Calculations on silver on a lattice site in diamond cubic Si [Fd-3m] (charge +1, spin 1, about Cs symmetry, nucleus: Si with 4 Si at 2.34 to 2.38 Å, 6.09 Å from the atom with the most spin) with DD-PBE0 on HSE06 geometries (remark: the ground state is unsure; the isotropic part lacks core polarization) yield a ²⁹Si isotropic hyperfine coupling constant of -2.96 MHz and a silicon-29 dipolar hyperfine coupling constant (A∥ − A_iso)/2 of -1.34 MHz. With r2SCAN on HSE06 geometries, we obtain for substitutional vanadium on the silicon site complexed with a carbon self-interstitial in 4H-SiC (4H polytype, charge +2, spin 1/2, on the quasi-cubic site of Si, about Cs symmetry, nucleus: Si with 4 C at 1.86 to 1.92 Å, 3.55 Å from the atom with the most spin, mean of 2 alike) (remark: the isotropic part lacks core polarization) a ²⁹Si isotropic hyperfine coupling constant of -64.5 MHz and a silicon-29 dipolar hyperfine coupling constant (A∥ − A_iso)/2 of -6.07 MHz.